[DFT-r2SCAN] Nb→Al substitution (Nb in place of Al) at the Σ3 (111)[1-10] symmetric tilt GB in CsCl-structure RhAl, substituting on the most compressed Al site, one solute atom per 0.61 nm² (remark: not checked against measurements): energy of the segregated solute minus that of the solute on a substitutional site in bulk RhAl = -0.42 eV